Compound & Symmetry & System & experiment & Functional & Remark & Result \\
\hline
(001)-oriented FeSi-type chromium monosilicide surface & - & 9.1 Å film & CrSi (P213): work function = 3.47 eV (298 K) & r²SCAN & doubtful & electron work function 4.40 eV \\
Hg2SeTe & Pmc21 & (110) surface, 7.7 Å film & - & HSE06 & - & computed minimum direct band gap 1.276 eV \\
Cd6S5Se & P3m1 & phosphorus dopant on a selenium site, 1 in 4 & - & r²SCAN & doubtful: the moment doesn't fit the electron count, so bands are partly filled on this k-mesh & net spin magnetic moment per cell 0.778 μ_B; maximum site-projected spin moment 0.240 μ_B \\
Hf2TiSe3Te3 & Cm & - & - & PBE+D3(BJ) & - & density of states within about 0.2 eV of the Fermi energy 0.282 states/eV per atom \\
Hf2TiCN2 & I4/mmm & (001) surface, 20.6 Å film & - & PBE & - & electron work function 2.42 eV \\
(0001)-oriented 2H-gold surface & - & 12.2 Å film & Au (fcc, Fm-3m): mean surface energy = 1.4 J/m² (solid surface tension) & PBEsol & - & γ_surf 0.93 J/m2 \\
LiCoPO4 & I-4 & (100) surface, 11.9 Å film & - & PET-OMat-S (machine-learned potential) & - & γ_surf 0.62 J/m2 \\
Bi4Se3SI4 & Pm & - & - & r²SCAN & - & cell volume per atom 34.6 Å³ per atom \\